rutile GeO2 [P42/mnm], Al on Ge's site next to Al on Ge's site, charge -1, spin 1/2, about Cs symmetry, nucleus: O with 2 Ge at 1.85 to 1.88 Å and 1 Al at 1.88 Å, 2.65 Å from the atom with the most spin, mean of 2 alike
functional: r2SCAN on HSE06 geometries
CQ(¹⁷O): 5.89 MHz
integrated spin magnetization in the atom's Voronoi volume: 0.037 electrons

amorphous phase of In-Ga-Zn-O with 3:2:1 cation stoichiometry, O atom (neighbours In at 2.09 Å (which has 6 O), In at 2.20 Å (6 O), In at 2.23 Å (6 O), In at 2.53 Å (5 O); 2.5 Å from the defect) at an O vacancy holding two H (charge 0; as two H on metals; the missing O was bonded to 2 In and 1 Ga; nearest metals Ga at 2.0 Å, In at 2.0 Å, In at 2.2 Å, Ga at 3.2 Å and Ga at 3.4 Å)
functional: r2SCAN ΔSCF
remark: not checked against measurements; a learned potential made the glass
O 1s binding energy relative to the average for oxygen in the defect-free film: -0.72 eV

clean Co(0001), surface Co atom (bonded to 9 Co, and to Cl of the adsorbate; 0.1 Å above the adsorbate-free surface's top heavy atom; one of 2 alike) beside the adsorbed product of the step BCl3 → BCl2* + Cl*, θ = 1.19 nm⁻²
functional: RPBE ΔSCF on r2SCAN+rVV10 geometries
remark: its lab check passed, but had no case like this; the product may have lower forms; about the mean of a spin-split line
ΔBE(Co 2p3/2) vs. the substrate peak: -0.18 eV

HCl-mediated Si–N bond cleavage in the Si(NH2)2F-NHSiH3 cluster model of SiN_x in water, extra explicit H2O: 3, etchant: 1 mol/L, preassociated, mechanism: associative, path: alternative to lowest found
functional: LC-ωPBE-D3(BJ)/SMD//B3LYP-D4
remark: this method missed its lab check; ωB97M-V's Si-N barriers are far below those from measured etch rates
ΔG‡(25 °C, largest rise from reactants or any earlier minimum): 77.6 kJ/mol

antiparallel bilayer in AbC BaC stacking made of CdI2-type ZnBr2 lying on ZrSe2, site letters run upward, cations lowercase and anions uppercase, layers constrained to equal in-plane lattice constants
functional: HSE06 on r2SCAN+rVV10 geometries
remark: not checked against measurements
vacuum-aligned VBM at Γ (upper-side vacuum): -6.072 eV
fraction of the VBM probability density in layer 1 from the bottom: 100 %
fraction of the VBM probability density in layer 2 from the bottom: 0.00 %
conduction band minimum at M relative to the top vacuum level: -4.986 eV
contribution of layer 1 from the bottom to the conduction band minimum: 100 %
contribution of layer 2 from the bottom to the conduction band minimum: 0.00 %

diamond cubic Si [Fd-3m], Au on Si's site next to Ga on Si's site, net spin 2 μB at charge 0 and 1 μB at charge -1
functional: r2SCAN
remark: the spin is unsure; such energies were too low in their lab check
vertical luminescence energy for conduction-band electron capture, initial defect charge 0: 0.18 eV
vertical photoionisation energy for electron release from charge state -1: 0.40 eV
vertical emission energy for radiative capture of a hole by the defect in charge state -1: 0.38 eV
vertical absorption energy for exciting a valence band electron to the defect at charge 0: 0.59 eV

wurtzite AlN [P63mc], Hf on Al's site next to Zn on Al's site, charge -1, spin 1/2, about Cs symmetry, nucleus: Hf with 5 N at 2.04 to 2.90 Å, part of the defect and with the most spin
functional: HSE06
integrated spin magnetization in the atom's Voronoi volume: 0.326 electrons
spin-up minus spin-down s occupation in the atom's PAW sphere: 0.004 electrons
p-projected spin magnetization within the atom's PAW sphere: 0.014 electrons
d-orbital spin population in the atom's PAW sphere: 0.196 electrons

monoclinic ZrO2 [P21/c], Ca on Zr's site next to Cl on O's site, in its lowest form at each charge
functional: r2SCAN
remark: not checked against measurements
min eig(Pij), elastic dipole tensor, q = -1, EF − E_VBM = 0 (positive for expansion): 3.6 eV
intermediate principal value of the elastic dipole tensor (positive = expansive) for charge state -1, Fermi level at the VBM: 14.9 eV
P_max(q = -1, EF = E_VBM), largest eigenvalue of the elastic dipole tensor (positive = expansion): 30.1 eV